DFT results

PBE0-D3(BJ) run on gas-phase reaction Ir(thd)(chd) + H2 → IrH(chd) + Hthd, chd: 1,3-cyclohexadiene, thd: 2,2,6,6-tetramethyl-3,5-heptanedionato (remark: not checked against measurements) finished: reaction enthalpy at 298 K = 148.4 kJ mol⁻¹, ΔrS(298 K, 1 bar) = 83 J/(mol K)
r2SCAN+rVV10//PBE0-D3(BJ) run on the gas-phase reaction CH3CH2CH2CH2CH3 → CH3CH2CH2CH2 + CH3 (remark: not checked against measurements) finished: reaction enthalpy at 298 K = 337.8 kJ mol⁻¹
PBE0-D3(BJ) run on gas-phase reaction Mo(OMe)4 → MoH(OMe)3 + HCHO (remark: not checked against measurements; a ground state's spin is unsure) finished: reaction enthalpy at 298 K = 141.9 kJ mol⁻¹, ΔrS(298 K, 1 bar) = 196 J/(mol K)
ωB97M(2)//PBE0-D3(BJ) run on the gas-phase reaction YCl3 + NH3 → YCl2(NH2) + HCl (remark: not checked against measurements) finished: reaction enthalpy at 298 K = 109.4 kJ mol⁻¹